## RuO(hfac)* dissociation to RuO* + hfac* on the (0001) face of ruthenium, hfac: hexafluoroacetylacetonate
rev-vdW-DF2 results
remark: this method puts whole depositions too far uphill
reaction energy at infinite separation of the adsorbed species: 0.11 eV

## Ag in Fm-3m, free-standing 1.74 nm thick (110) film, 12 atomic layers
PBEsol + non-self-consistent spin-orbit coupling on rescaled r2SCAN geometries results
density of states at the Fermi level: 0.291 states/(eV atom)

## palladium atom replacing molybdenum in a free-standing 2H-MoSe₂ monolayer
HSE06 results
remark: may be a broken-symmetry spin state; such sites, shapes and spins missed their lab check
M_tot (spin only, q = -1): 1 μB
M_tot (spin only, q = -2): 0.0 μB

## decomposition of adsorbed IrF to Ir and F adatoms on Ir(111) precovered with 3.9 × 10¹⁴ C atoms/cm², supercell area of 1.03 nm²
RPBE//rev-vdW-DF2 results
remark: this method puts whole depositions too far uphill; the search may have missed a lower arrangement of the layer
reaction energy at infinite separation of the adsorbed species: 1.52 eV

## cubic RhAl in Pm3̄m, No. 221, off-center O on the Al site
r2SCAN + defect scattering theory results
remark: not checked against measurements; may not be converged with the cell's size
dilute-limit defect resistivity per at.%: 37.7 μΩ cm per at.%

## Al(CH3CH(CH2)CH3)2(EtCp) adsorbed on Al-terminated RuAl(100)
rev-vdW-DF2 results
remark: this method missed its lab check on binding energies
harmonic-oscillator adsorption free energy at 10 Pa, 200 °C: -0.47 eV
harmonic-oscillator adsorption free energy at 10 Pa, 300 °C: -0.14 eV
harmonic-oscillator adsorption free energy at 10 Pa, 400 °C: 0.18 eV

## 4H-SiC(0001) with single-bilayer steps and hydrogen passivation everywhere but the reaction site, reaction GeH4(g) → GeH3* + H* (dissociative adsorption; GeH3 goes to the C atom and H to the Si atom) at an atom of a step's edge and the lower terrace's nearest (bare C and bare Si), 2.62 nm² supercell
RPBE//r2SCAN+rVV10 results
remark: r2SCAN+rVV10 missed its lab check on barriers; a barrierless path may exist; a lower path may exist
activation energy with respect to the adsorbed reactant: 0.28 eV
TS energy vs. separated reactants: 0.42 eV
reverse barrier: 2.70 eV
energetic span δE, max(E_j − E_i) with state j after state i: 0.42 eV

## gas-phase dissociation Sc(vinyl)Cl2⁻ (rearranged) → ScCl2⁻ + C2H3
ωB97M-V//ωB97X-D3(BJ) results
remark: not checked against measurements
dissociation energy at 0 K: 3.22 eV